Dy3Ga3O12Sc2 [P1] / HSE06 hybrid DFT (remark: 4f levels left out) / calculated minimum vertical gap between the valence and conduction bands 6.18 eV / calculated band gap including spin-orbit coupling 6.17 eV
ordered LiSr1.5Ca0.5YMg5N6 [P3m1] / r2SCAN meta-GGA / ΔEf -1.00 eV per atom